DFT results

Calculations on WC-type ruthenium monoboride ((10-10)-plane biaxial strain: -2%) with PET-OMAD-S (machine-learned potential) yield an energy relative to the unstrained cell of 16.18 meV/atom and a mean in-plane stress, positive in tension of -12.35 GPa. Calculations on RuCoNiAl3 (No. 99) (+2% biaxial strain in (110), no Poisson relaxation) with MACE-MPA-0 (machine-learned potential) yield an energy relative to the unstrained cell of 12.27 meV/atom and a mean in-plane stress, positive in tension of 7.423 GPa. With PBEsol, we obtain for Fr2LuAgBr6 (Fm-3m) (-1.5% uniaxial strain along [110]) an energy relative to the unstrained cell of 0.649 meV/atom and a uniaxial stress, positive in tension of -0.421 GPa. With MACE-MPA-0 (machine-learned potential), we obtain for Ag2HgCl2Br2 (No. 5) (sheared by +1.12% between the [001] and [010] axes) an energy relative to the unstrained cell of 0.076 meV/atom and a shear stress of 0.065 GPa. With PET-MAD-S 1.6 (machine-learned potential), we obtain for Si6GeCSn4 (No. 5) ((001)-plane biaxial strain: -1.2%) an energy relative to the unstrained cell of 2.450 meV/atom and a mean in-plane stress, positive in tension of -1.471 GPa. With PBEsol, we obtain for ZnGa2SiAs4 (No. 121) ((100)-plane biaxial strain: +2%) an energy relative to the unstrained cell of 6.147 meV/atom and a mean in-plane stress, positive in tension of 2.187 GPa. Calculations on La2Mn2O3Te2 (No. 139) ((100)-plane biaxial strain: -0.8%) with r²SCAN yield an energy relative to the unstrained cell of 1.048 meV/atom and a mean in-plane stress, positive in tension of -1.049 GPa. Calculations on ScAl4N5 (I-4m2) (-2.25% uniaxial strain along [100], other dimensions held) with PBEsol yield an energy relative to the unstrained cell of 6.735 meV/atom and a uniaxial stress, positive in tension of -8.527 GPa.